{"formula": "NaLiSb2O4", "sg": "P-1", "xc": "DFT (r2SCAN)", "calculated least direct gap [eV]": 3.67}